Calculated properties

Formula, Symmetry, Case, Functional, Remark, Result
magnesium aluminate spinel, Fd-3m, "interstitial Si, with the pure elements as reservoirs", r²SCAN with HSE06 band edges, a lower state may be missing; the guest may have taken a host atom's site; an unsure finite-size correction; not checked against measurements, E_form (EF at midgap) 4.22 eV; most stable charge state with the Fermi level at midgap 4 e
orthorhombic antimony triselenide, Pnma, "Cl atom occupying a Se lattice site, on the 4c site with 3 Sb neighbours at a mean 2.76 Å, with the pure elements as reservoirs", rev-vdW-DF2 with HSE06 band edges, a lower state may be missing; not checked against measurements, E_form (EF at midgap) -0.92 eV; most stable charge state with the Fermi level at midgap 1 e
ordered Ga0.5Al0.5Sb, P-4m2, "Se atom occupying a Sb lattice site, an ordered alloy, with the pure elements as reservoirs", r²SCAN+rVV10 with HSE06 band edges, not checked against measurements, E_form (EF at midgap) -0.46 eV; most stable charge state with the Fermi level at midgap 1 e
tetragonal BTO, P4mm, "Ce atom occupying a Ti lattice site, with the pure elements as reservoirs", r²SCAN with HSE06 band edges, the perfect host is probably unstable at 0 K; not checked against measurements, E_form (EF at midgap) 0.63 eV; most stable charge state with the Fermi level at midgap 0.00 e
ordered In0.25Al0.75P, P-43m, "Cl atom occupying a P lattice site, an ordered alloy, with the pure elements as reservoirs", hybrid DFT (HSE06), not checked against measurements, E_form (EF at midgap) 0.87 eV; most stable charge state with the Fermi level at midgap 2 e; ΔEf(q = +2) with the Fermi energy at the VBM -1.54 eV; ΔEf(q = 0) with the Fermi energy at the VBM 1.79 eV
ScAl7N8, Cm, "Er on Sc's site, an ordered alloy, with the pure elements as reservoirs", hybrid DFT (HSE06), a hybrid suits this metal reservoir poorly; the guest's 4f shell is frozen; not checked against measurements, E_form (EF at midgap) 1.48 eV; most stable charge state with the Fermi level at midgap 0.00 e; ΔEf(q = +1) with the Fermi energy at the VBM 1.04 eV; ΔEf(q = 0) with the Fermi energy at the VBM 1.48 eV
cubic STO, Pm-3m, "Ag atom occupying a Sr lattice site, with the pure elements as reservoirs", r²SCAN with HSE06 band edges, not checked against measurements, E_form (EF at midgap) 7.05 eV; most stable charge state with the Fermi level at midgap -1 e
tetragonal hafnia, -, "B atom occupying an O lattice site, with the pure elements as reservoirs", hybrid DFT (HSE06), an unsure finite-size correction; not checked against measurements, E_form (EF at midgap) 1.07 eV
hafnon (hafnium silicate), -, "interstitial N, in the growth that favours it most, with chemical potentials relative to the elements of -1.03 eV for N", r²SCAN with HSE06 band edges, a lower state may be missing; not checked against measurements, E_form (EF at midgap) 6.04 eV
cubic lanthana, Ia-3, "P atom occupying a La lattice site, on the 8a site with 6 O neighbours at a mean 2.45 Å, with the pure elements as reservoirs", r²SCAN with HSE06 band edges, not checked against measurements, E_form (EF at midgap) 4.08 eV; most stable charge state with the Fermi level at midgap 2 e
rhombohedral Bi2Te3, R-3m, "Mg on Bi's site, with the pure elements as reservoirs", hybrid DFT (HSE06), not checked against measurements, E_form (EF at midgap) -1.24 eV; most stable charge state with the Fermi level at midgap -1 e; ΔEf(q = -1) with the Fermi energy at the VBM -0.80 eV
ordered AlSb0.75As0.25, P-43m, "S atom occupying a Sb lattice site, an ordered alloy, with the pure elements as reservoirs", rev-vdW-DF2 with HSE06 band edges, not checked against measurements, E_form (EF at midgap) -1.04 eV; most stable charge state with the Fermi level at midgap 1 e
ordered Mg0.25Zn0.75Se, P-43m, "Au atom occupying a Mg lattice site, an ordered alloy, with the pure elements as reservoirs", hybrid DFT (HSE06), not checked against measurements, E_form (EF at midgap) 3.42 eV; most stable charge state with the Fermi level at midgap -1 e; ΔEf(q = +1) with the Fermi energy at the VBM 3.46 eV; ΔEf(q = 0) with the Fermi energy at the VBM 3.83 eV; ΔEf(q = -1) with the Fermi energy at the VBM 4.74 eV
bixbyite dysprosia, -, "Pb atom occupying a Dy lattice site, on the 8a site with 6 O neighbours at a mean 2.28 Å, with the pure elements as reservoirs", r²SCAN with HSE06 band edges, the guest's 4f shell is frozen; not checked against measurements, E_form (EF at midgap) 7.16 eV; most stable charge state with the Fermi level at midgap -1 e
zinc-blende CdTe, F-43m, "In on Cd's site, with the pure elements as reservoirs", rev-vdW-DF2 with HSE06 band edges, not checked against measurements, E_form (EF at midgap) 0.18 eV; most stable charge state with the Fermi level at midgap 1 e
B-Nb2O5, C2/c, "La on Nb's site, with the pure elements as reservoirs", rev-vdW-DF2 with HSE06 band edges, not converged with the cell's size; not checked against measurements, E_form (EF at midgap) 1.74 eV; most stable charge state with the Fermi level at midgap -2 e